{"compound": "Ga2HfZr", "space_group": "I41md", "system": "(110) face, slab thickness = 5.4 Å", "method": "MACE-MPA-0 (machine-learned potential)", "surface energy σ [J/m^2]": 1.47}
{"compound": "KNaNb2O6", "space_group": "Pm", "system": "Li_K, 1/4 substitution", "method": "optB88-vdW", "remark": "doubtful: it includes the strain energy of another functional's geometry", "substitutional energy [eV]": 0.56}
{"compound": "Cd4HgS3Se2", "space_group": "Cm", "system": "Zn_Cd (next to 4 Se), 1/12 substitution", "method": "r²SCAN0", "computed largest gap near EF [eV]": 2.234, "computed energy separation between the highest filled and lowest empty states [eV]": 2.234}
{"compound": "Ca4La2As3O2", "space_group": "I4/mmm", "system": "(101) surface, 13.3 Å film", "method": "r2SCAN", "electronic density of states near the Fermi level (within about 0.2 eV) [states/eV per atom]": 0.329}
{"compound": "La2Pt3AgSn4", "space_group": "P-4m2", "system": "Ge substituting for Sn (site 2 of 3), 1 in 16", "method": "SevenNet-l3i5 (machine-learned potential)", "substitutional energy [eV]": 0.00}
{"compound": "Ba5O15Ta4", "space_group": "P-3m1", "system": "P_O (site 1 of 3), 1/15 substitution", "method": "PBEsol", "remark": "doubtful", "computed largest gap near EF [eV]": 0.828, "experiment": "undoped Ba5O15Ta4 (layered perovskite type, P-3m1): band gap 3.9 eV (powder)"}
{"compound": "Ag2Cu", "space_group": "P4/mmm", "system": "V_Cu×, 24-site supercell, μ_Ag at the Ag-rich limit", "method": "HSE06", "remark": "doubtful: it includes the strain energy of another functional's geometry", "defect formation enthalpy ΔHf [eV]": 0.72}
{"compound": "HfTaN2", "space_group": "P-3m1", "system": "(10-10) surface, 7.7 Å film", "method": "r2SCAN", "electronic density of states near the Fermi level (within about 0.2 eV) [states/eV per atom]": 0.494}
{"compound": "ZrReSe4", "space_group": "P-1", "system": "neutral Zr-on-Re antisite, 36-atom cell", "method": "r²SCAN+D3(BJ)", "average outward displacement of the defect's nearest neighbors [angstrom]": 0.143, "largest displacement of a host atom [angstrom]": 0.360}
{"compound": "Se3Sn2Sr", "space_group": "P-3m1", "system": "(10-10) face, slab thickness = 7.4 Å", "method": "HSEsol", "computed smallest direct gap [eV]": 0.849}
{"compound": "Mg2TiZr", "space_group": "P4mm", "system": "(110) face, slab thickness = 4.2 Å", "method": "SCAN+rVV10", "remark": "doubtful: it includes the strain energy of another functional's geometry", "surface energy σ [J/m^2]": 1.37}
{"compound": "Cl4Th", "space_group": "I41/a", "system": "(001) face, slab thickness = 12.8 Å", "method": "HISS+SOC", "computed electronic band gap [eV]": 6.18}
{"compound": "Hf3O2Zr", "space_group": "Imma", "method": "r2SCAN", "computed electronic band gap [eV]": 0.00}
{"compound": "AgMnZn", "space_group": "P4/nmm", "system": "(100) face, slab thickness = 6.9 Å", "method": "LDA", "remark": "doubtful", "computed electronic band gap [eV]": 0.00}
{"compound": "NiAs-type AlP", "space_group": "P63/mmc", "system": "(11-20) surface, 7.2 Å film", "method": "WC", "electronic density of states near the Fermi level (within about 0.4 eV) [states/eV per atom]": 0.281}
{"compound": "Ge2MoSi6W3", "space_group": "Pm", "system": "V_Si× (next to 1 Mo, 5 Si and 4 W), 24-atom supercell", "method": "r2SCAN", "electronic density of states near the Fermi level (within about 0.4 eV) [states/eV per atom]": 0.355}
{"compound": "PdY3", "space_group": "Pnma", "system": "(100) face, slab thickness = 3.5 Å", "method": "mBEEF", "remark": "doubtful: it includes the strain energy of another functional's geometry", "surface energy σ [J/m^2]": 1.12}
{"compound": "AgBC4N4", "space_group": "P-43m", "system": "Ti_Ag, 1/4 substitution", "method": "r²SCAN+rVV10", "total spin magnetic moment of the cell [Bohr magnetons]": 3, "largest atomic spin magnetic moment [Bohr magnetons]": 1.226}
{"compound": "Ca2S4Sn", "space_group": "Pbam", "method": "HSE06", "computed electronic band gap [eV]": 1.77, "experiment": "Ca2S4Sn (orthorhombic): band gap 2.32 eV"}
{"compound": "BSe", "space_group": "Fmm2", "system": "sheet, 1 layer", "method": "r²SCAN+D3(BJ)", "VBM depth below vacuum [eV]": 5.85}
{"compound": "CoFeSb2Ti2", "space_group": "R3m", "method": "PBEsol", "a [angstrom]": 4.122, "length of lattice vector c [angstrom]": 20.34, "calculated density [g/cm3]": 7.559, "mean NN distance [angstrom]": 2.521, "shortest interatomic distance d_min [angstrom]": 2.518}
{"compound": "AuMg3N", "space_group": "Pm-3m", "system": "Mg_i×, 40-atom cell, μi = μi(pure element)", "method": "r2SCAN", "remark": "doubtful", "defect formation enthalpy ΔHf [eV]": 2.81}
{"compound": "SeSi2TeZr2", "space_group": "P4mm", "method": "PBEsol", "V/N [A^3/atom]": 19.5}
{"compound": "Ba4Pd2Pt", "space_group": "I-42d", "system": "V_Pd×, 28-atom supercell", "method": "HSE06", "electronic density of states near the Fermi level (within about 0.4 eV) [states/eV per atom]": 0.483}
{"compound": "In2V2O7", "space_group": "C2/m", "system": "(110) surface, 5.1 Å film", "method": "HSE06", "remark": "doubtful", "work function [eV]": 4.96}
{"compound": "HISeZr", "space_group": "R3m", "system": "sheet, 1L", "method": "rev-vdW-DF2", "computed electronic band gap [eV]": 1.78}
{"compound": "BrCs2Hg", "space_group": "Cmcm", "system": "(001) face, slab thickness = 5.2 Å", "method": "r2SCAN", "mean NN distance [angstrom]": 3.387, "slab thickness between the outermost nuclei [angstrom]": 3.285, "shortest interatomic distance d_min [angstrom]": 2.925}
{"compound": "CN7Nb3Ti5", "space_group": "Cm", "system": "Mo_Nb (site 2 of 2), 1/6 substitution", "method": "r²SCAN+SOC", "electronic density of states near the Fermi level (within about 0.4 eV) [states/eV per atom]": 0.391}
{"compound": "Al3N5Sc2", "space_group": "Imm2", "system": "P_N (next to 4 Al), 1/25 substitution", "method": "HSE06", "remark": "doubtful: it includes the strain energy of another functional's geometry", "substitutional energy [eV]": 2.75}
{"compound": "Ga2In3Sb5", "space_group": "I-4m2", "system": "(100) face, slab thickness = 9.0 Å", "method": "MACE-MPA-0 (machine-learned potential)", "surface energy σ [J/m^2]": 0.40}
{"compound": "L12 NbRu3", "space_group": "Pm-3m", "system": "Si substituting for Ru, 1 in 24", "method": "r²SCAN+rVV10", "remark": "doubtful", "substitutional energy [eV]": -1.33}
{"compound": "InMgNiRh", "space_group": "F-43m", "system": "V_Mg×, 32-atom supercell", "method": "r2SCAN", "electronic density of states near the Fermi level (within about 0.4 eV) [states/eV per atom]": 0.404}